Calculated properties

V_O near the SiO2/4H-SiC interface, polar (0001) and (000-1) faces (2.6 Å into the amorphous SiO2 from interface 2, the C face, (000-1), of 4H-SiC against SiO2, total charge 0, reaction: Si-Si + H2O → Si-OH + H-Si) was studied in DFT-HSE06 (remark: one path at one site in one model; an end point may not be fully relaxed; the reactants have a lower arrangement; not checked against measurements), where its total-energy change from initial to final state equals -2.14 eV.

Within HISS, a native O atom near the interface of HfO2 on Si(001) (0.0 Å into the Si from interface 1, the upper (001) face of Si against HfO2, total charge +1, reaction: H in a bond of the channel → H on the interface's O) (remark: one path at one site in one model; an end point may not be fully relaxed; the path dips below its start; the products have a lower arrangement; not checked against measurements) is found to have a total-energy change from initial to final state of 0.94 eV.

Within LC-ωPBE, an As dangling bond (backed by two Ga and one As) near the interface of Al2O3 on As-terminated GaAs(001) (1.6 Å into the GaAs from interface 2, the lower As-terminated (001) face of GaAs against Al2O3, total charge 0, reaction: As• + NH3 → As-NH2 + H) (remark: one path at one site in one model; the released atom ends up bonded, not free; an end point may not be fully relaxed; the path dips below its start; the reactants have a lower arrangement; not checked against measurements) is found to have a total-energy change from initial to final state of -0.75 eV.

an O vacancy near the interface between amorphous Al2O3 and monolayer WSe2, Al2O3 on top (3.2 Å into the amorphous Al2O3 from interface 1, total charge +1, reaction: H in the O vacancy → the vacancy + H on a nearby anion) was studied in r²SCAN+rVV10 (remark: one path at one site in one model; an end point may not be fully relaxed; may include a change elsewhere in the stack; not checked against measurements), where its total-energy change from initial to final state equals 2.34 eV.